Computed values

r2SCAN, against HSE06's band edges run on La3Al5O12 garnet, point defect V_O finished: oxygen vacancy donor level below the conduction band minimum = 1.42 eV, depth ΔE of the deepest defect level from the closer of E_c and E_v = 1.81 eV
r2SCAN, against HSE06's band edges run on lanthanum strontium aluminate [C2/m, #12], point defect V_O finished: oxygen vacancy donor level below the conduction band minimum = 0.87 eV
r2SCAN, against HSE06's band edges run on α-Y2TiO5, point defect V_O finished: oxygen vacancy donor level below the conduction band minimum = 1.31 eV, depth ΔE of the deepest defect level from the closer of E_c and E_v = 1.51 eV
r2SCAN, against HSE06's band edges run on Li2ScO2F [P-3m1], O vacancy finished: oxygen vacancy donor level below the conduction band minimum = 1.59 eV, defect acceptor level above the valence band edge = 5.50 eV, depth ΔE of the deepest defect level from the closer of E_c and E_v = 2.81 eV